Computed values

SrAg₂SiSe₄ in I222, orthorhombic was studied in r2SCAN+rVV10 with independent particles and HSE06's gap, at long wavelengths, where its long-wavelength birefringence in the independent-particle approximation equals 0.213 and its index of refraction n(λ → ∞) at the independent-particle level equals 2.60.
Within r2SCAN+U with independent particles and r2SCAN+U's gap, at long wavelengths, MgV2O5 in Cmcm is found to have a long-wavelength birefringence in the independent-particle approximation of 0.236 and an index of refraction n(λ → ∞) at the independent-particle level of 2.04.
Within r2SCAN+U with independent particles and r2SCAN+U's gap, at long wavelengths, Ca3Cr2O7 in Cmc21 is found to have a long-wavelength birefringence in the independent-particle approximation of 0.463 and an index of refraction n(λ → ∞) at the independent-particle level of 2.67.
Ag₂CdSiTe₄ in I4̄2m, tetragonal was studied in r2SCAN+rVV10 with independent particles and HSE06's gap, at long wavelengths, where its long-wavelength birefringence in the independent-particle approximation equals 0.065 and its index of refraction n(λ → ∞) at the independent-particle level equals 2.96.